Simulation summary

We ran r2SCAN on the (110) surface of B2 YZn (space group Pm-3m) (ending in YZn over YZn) and found that its Y surface-atom displacement along the outward normal, referenced to the slab center is -0.03 Å and its Zn surface-atom displacement along the outward normal, referenced to the slab center is -0.12 Å.